DFT results

PET-OMat-S (machine-learned potential) predicts that Y2Sc3InSb6 (Cm) has a B0 of 56 GPa. PBE0@PBE gives Mg3ZnO4 (Pmm2) a theoretical energy band gap of 4.40 eV.